DFT results

Calculations on rhombohedral Ba7Ta2Nb4O21 in R-3m with DFT-r2SCAN yield a field gradient Vzz (Ta) of 5.28 ×10²¹ V/m², a field gradient's asymmetry (Ta) of 0.00, a quadrupole coupling size (Ta) of 404 MHz and a highest NQR line (Ta) of 86.7 MHz.